First-principles data

| Formula | Space group | Case | Functional | Remark | Result | experiment |
|---|---|---|---|---|---|---|
| orthorhombic CaSnO₃ | - | - | DFT-HSE06 | - | calculated smallest direct band-gap energy E_g,dir 4.33 eV; ρ_calc 5.57 g/cm^3; energy above the lowest-energy combination of other phases -9 meV/atom | density 5.572 g/cm³ (perovskite type, X-ray cell volume) |
| Ba8Zr7VO24 | I4/mmm | - | r²SCAN0 | the magnetic order is undecided | maximum magnetic moment on an individual atom 0.83 μB; μ_0M_s 0.00 T; FM stabilisation energy against the most favourable competing order 0.0 meV per magnetic atom | - |
| KSrNb2O6 | Fm-3m | neutral O vacancy, O-rich | DFT-r2SCAN | - | E_f 6.61 eV | - |
| Li2HgSiSe4 | I-42m | - | r²SCAN+rVV10 | with most of the surface rearranged | elongation of the Wulff shape 1; equilibrium crystal shape (ECS) flatness 1.066; relative area of the most exposed facet family in the Wulff construction 52 %; area-averaged γ of the equilibrium crystal shape (ECS) 0.48 J m⁻²; formation energy E_f of 5 nm NPs -0.735 eV per atom; sphericity of the Wulff shape 0.95 | - |